Calculations on tungsten triselenide in Pm-3m, cubic with r²SCAN (remark: doubtful: it includes the strain energy of another functional's geometry) yield an energy relative to the P4/ncc structure of 359.4 meV/atom.

Calculations on α-tungstic oxide in P4/nmm, tetragonal with LDA (remark: doubtful: it includes the strain energy of another functional's geometry) yield an energy relative to the P4/ncc structure of 8.10 meV/atom.

With MACE-MPA-0 (machine-learned potential), we obtain for WS3 in Pm-3m (remark: doubtful: it includes the strain energy of another functional's geometry) an energy relative to the P4/ncc structure of 197.0 meV/atom.